DFT results

compound & case & theory & remark & lower limit of log10 of the uptake rate on Mo(110) over that on hydroxylated cristobalite (400 °C) & upper limit of log10 of the uptake rate on Mo(110) over that on hydroxylated cristobalite (400 °C) \\
\hline
bare Mo(110) versus α-cristobalite SiO2(101) with 4.9 single silanols per nm² & initial uptake of MoCl5 after the inhibitor aniline (100 Pa; a full layer wherever it stays), precursor partial pressure 10 Pa & transition-state theory on optB88-vdW//r²SCAN+rVV10 (no better than guessing on published processes) & r2SCAN+rVV10 missed its lab check on sticking probabilities; first steps on ideal surfaces, not a film's selectivity; the limits are for a further step that takes 1 s or no time; this approach missed its lab check on selectivity; uptake on hydroxylated cristobalite may be too high & -1.4 & 0.0 \\